vanadyl molybdate (VMoO5) [No. 85], hafnium on the molybdenum site (Hf_Mo), 1/4 substitution / r²SCAN / density of states within about 0.4 eV of the Fermi energy 0.149 states/eV per atom / electron spin polarization in an energy window around E_F 85.55 % / net spin magnetization integrated over the cell 2 μ_B / highest spin moment of any atom 0.357 μ_B
bixbyite-type vanadium sesquioxide, cobalt on the vanadium site (Co_V) (site 1 of 2), 1/16 substitution / HSE06 (remark: doubtful: the run may have ended in a false, metastable or unconverged electronic or spin state) / density of states within about 0.4 eV of the Fermi energy 0.028 states/eV per atom / electron spin polarization in an energy window around E_F 100 % / net spin magnetization integrated over the cell 30 μ_B / highest spin moment of any atom 1.674 μ_B
AgAu4Pt [No. 65], neutral gold-on-platinum antisite defect (AuPt), 36-atom supercell, elemental reference states / r2SCAN+D3(BJ) / formation enthalpy -0.13 eV
cubic chromium nitride(0 0 1), thickness t = 6.1 Å / PBEsol+SOC (remark: not the ground state) / surface energy per unit area 0.95 J m-2